Computed values

Crystal	Symmetry	Case	Theory	Remark	Result
Ir	Fm-3m	Bi migration by the vacancy mechanism, on Ir's site, paired with a vacancy of Ir	DFT-r2SCAN	-	Bader charge on Bi at the saddle point 0.92 e; local magnetic moment on Bi in the transition state 0 μB; V_rel (saddle point) 6.3 Å3; minimum Bi-Ir distance at the transition state 2.69 Å
NH2/NH-terminated β-Si3N4(0001) (6.0 and 6.0 nm⁻², respectively)	-	reaction N-H* + GeH4 → N-GeH3* + H2 (first ligand exchange), periodic cell with a 1.50 nm² cross section	r2SCAN+rVV10	charges from the smooth valence density	QTAIM charge on the reacting N atom at the transition state -1.68 e; QTAIM charge on the reacting Ge atom at the transition state 1.48 e